First-principles data

At the r2SCAN+rVV10 level, Si(111) slab with F surface coverage of 15.6 atoms per square nanometre, built from the bare (2×2) surface with adatoms and rest atoms (periodic surface cell, 1.53 nm² in area) (remark: a rebuilt layer, which a real surface needn't reach; from a provisional projection) shows an ICOHP_avg,before of retained Si–Si back bonds for surface Si that ends up bonded to 3 added F of -4.28 eV and a mean ICOHP of remaining silicon–silicon back bonds after the modification at surface Si attached to 3 added F of -6.13 eV.

According to r2SCAN+rVV10, 4H-SiC(000-1) terminated by one H per top-layer C atom, after adsorption of 2.0 HF nm⁻² (periodic surface cell, 0.98 nm² in area) (remark: a rebuilt layer, which a real surface needn't reach; from a provisional projection; on the hexagonally stacked one of this polytype's two terraces) has an initial mean ICOHP of intact C–Si backbonds, surface C later bonded to 1 added H of -7.20 eV and a mean ICOHP of remaining carbon–silicon back bonds after the modification at surface C attached to 1 added H of -7.37 eV.